We ran SevenNet-l3i5 (machine-learned potential) on BaAuZn2Sn (space group I4mm) and found that its G_Hill is 10.65 GPa, its Hill Young's modulus EH is 29.74 GPa, its elastic stiffness constant C11 is 72.17 GPa, its elastic stiffness constant C12 is 29.45 GPa, its elastic stiffness constant C13 is 43.34 GPa and its elastic stiffness constant C33 is 56.26 GPa.
We ran PET-OMat-S (machine-learned potential) on orthorhombic CuAuZr2 (space group No. 25) and found that its G_Hill is 28.35 GPa, its Hill Young's modulus EH is 78.86 GPa, its Poisson's ratio (Hill) is 0.391, its longitudinal sound velocity vl (polycrystalline) is 4.005 km s⁻¹, its polycrystalline shear wave velocity is 1.696 km s⁻¹ and its Debye characteristic temperature from elastic data is 215.2 K.
We ran DFT-PBEsol on trigonal BiMgCsBr6 (space group No. 149) and found that its G_Hill is 4.71 GPa, its Hill Young's modulus EH is 12.58 GPa, its elastic stiffness constant C11 is 23.81 GPa, its elastic stiffness constant C12 is 12.67 GPa and its elastic stiffness constant C13 is 9.44 GPa.
When tetragonal HgNa2SiTe4 (space group No. 121) is calculated with MACE-MPA-0 (machine-learned potential), the G_Hill is 5.56 GPa, the Hill Young's modulus EH is 15.35 GPa, the elastic stiffness constant C11 is 30.79 GPa, the elastic stiffness constant C12 is 18.77 GPa, the elastic stiffness constant C13 is 16.59 GPa and the elastic stiffness constant C33 is 28.72 GPa.
When rhombohedral HgCd6S6Se (space group No. 160) is calculated with Stillinger-Weber (force field), the G_Hill is 36.90 GPa, the Hill Young's modulus EH is 92.03 GPa, the elastic stiffness constant C11 is 113.3 GPa, the elastic stiffness constant C12 is 36.10 GPa, the elastic stiffness constant C13 is 32.54 GPa and the elastic stiffness constant C33 is 116.4 GPa.
We ran MACE-MPA-0 (machine-learned potential) on monoclinic Nb2GaInMg4N8 (space group No. 6) and found that its G_Hill is 51.16 GPa, its Hill Young's modulus EH is 134.4 GPa, its Poisson's ratio (Hill) is 0.313, its longitudinal sound velocity vl (polycrystalline) is 6.545 km s⁻¹, its polycrystalline shear wave velocity is 3.413 km s⁻¹ and its Debye characteristic temperature from elastic data is 475.2 K.
When orthorhombic Al5InSb6 (space group No. 21) is calculated with PET-OMAD-S (machine-learned potential), the G_Hill is 27.88 GPa, the Hill Young's modulus EH is 70.63 GPa, the Poisson's ratio (Hill) is 0.267, the estimated Vickers hardness (empirical correlation) is 4.210 GPa, the longitudinal sound velocity vl (polycrystalline) is 4.397 km s⁻¹ and the polycrystalline shear wave velocity is 2.480 km s⁻¹.
We ran SevenNet-l3i5+D3(BJ) (machine-learned potential) on Zn2HfO4 (space group Imma) and found that its G_Hill is 51.99 GPa, its Hill Young's modulus EH is 139.7 GPa, its Poisson's ratio (Hill) is 0.344, its longitudinal sound velocity vl (polycrystalline) is 5.413 km s⁻¹, its polycrystalline shear wave velocity is 2.641 km s⁻¹ and its Debye characteristic temperature from elastic data is 387.1 K.